Computed values

Task: estimate the r²SCAN result for the (100) surface of orthorhombic NiGe in Pnma (10.6 Å film).
Answer: near-Fermi-level density of states (DOS, window half-width ≈ 0.2 eV) 0.416 states/eV per atom